First-principles data

When thallium(III) fluoride (Pnma, no. 62) is calculated with a fit to the RPA's screening (on r²SCAN's bands), the screening wavenumber is 1.38 Å⁻¹.
When BaWS$_4$ (I4$_1$/a, no. 88) is calculated with a fit to the RPA's screening (on r²SCAN's bands), the screening wavenumber is 1.21 Å⁻¹.
When Mg$_2$SeS (P$\bar{4}$m2, no. 115) is calculated with a fit to the RPA's screening (on r²SCAN's bands), the screening wavenumber is 1.16 Å⁻¹.
We ran a fit to the RPA's screening (on r²SCAN's bands) on Li2HgSiO4 (Pnma) and found that its screening wavenumber is 1.35 Å⁻¹.
We ran a fit to the RPA's screening (on r²SCAN's bands) on hexagonal molybdenum ditelluride and found that its screening wavenumber is 1.30 Å⁻¹.
When GaAlO3 (R3c) is calculated with a fit to the RPA's screening (on r²SCAN's bands), the screening wavenumber is 1.51 Å⁻¹.
When cubic rubidium antimonide (Fm$\bar{3}$m, no. 225) is calculated with a fit to the RPA's screening (on r²SCAN's bands), the screening wavenumber is 1.05 Å⁻¹.
We ran a fit to the RPA's screening (on r²SCAN's bands) on La3Bi5O8I4Br4 (Cmm2) and found that its screening wavenumber is 1.26 Å⁻¹.